First-principles data

The (010) surface of Au6AgIn3 in P21/m (4.6 Å film) was studied in HSE06, where its computed band gap E_g equals 0.00 eV. Within PBEsol, BaLa2Co in R3m is found to have a formation energy per atom of -0.03 eV atom⁻¹. Within r²SCAN, Cr8Ru in #139 (remark: without LO-TO splitting) is found to have a highest-frequency Γ mode without LO–TO splitting of 371 cm-1. YPdZn in #189 was studied in HSE06 (remark: doubtful: it includes the strain energy of another functional's geometry), where its formation energy per atom equals -0.84 eV atom⁻¹. W4Mn3Cr5Ge2Si2 in #42 was studied in PBEsol, where its formation energy per atom equals -0.08 eV atom⁻¹. Within r²SCAN+SOC, Ta2Re2W3 in #8 (remark: doubtful: it includes the strain energy of another functional's geometry) is found to have a formation energy per atom of -0.15 eV atom⁻¹. A neutral P-site vacancy (next to 2 Al and 2 In) in In2GaAl3P6 in #5 (36-atom cell, from the pure elements) was studied in HSE06 (remark: doubtful: it includes the strain energy of another functional's geometry), where its formation energy E_f equals 3.38 eV. Within r²SCAN+D3(BJ)-ATM, the (1 0 0) surface plane of ZnAlNO in #29 (11.0 Å film) is found to have a surface energy of 1.89 J m⁻². Within rVV10, a nanosheet of Ti2PdS6 in #2 (2 layers) is found to have a computed band gap E_g of 0.34 eV. Within LDA, a nanosheet of MnV2S6 in #12 (1 layer) (remark: doubtful) is found to have a workfunction of 5.73 eV. A neutral Pd-site vacancy (next to 10 Co and 2 Pd) in Co5Pd3 in #139 (32-atom cell, Pd-rich) was studied in r²SCAN, where its formation energy E_f equals 1.62 eV. Ir incorporated on the Nb sublattice in NbVO5 in #62 (1 in 4) was studied in PBEsol, where its substitution energy equals 7.65 eV.